crystal, system, method, remark, formation energy (charge +2) [eV], formation energy (charge +1) [eV]
a C vacancy near the interface of SiO2 on 4H-SiC(1-100), "2.1 Å into the 4H-SiC from interface 2, at a site bonded to 4 Si, Fermi level at the VBM of 4H-SiC, against graphite", DFT-r2SCAN, one site in one model; the defect moves or rebonds away from this site; not checked against measurements, 1.63, 2.82